DFT results

Compound, Symmetry, Method, Result, experiment
delafossite copper aluminum oxide, R-3m, DFT (PBEsol), formation energy per atom -2.12 eV per atom, -
CaF2, Pmc21, PBE0@PBE, calculated band gap 9.57 eV, CaF2 (Fm-3m): band gap = 12.0 eV (approximate value)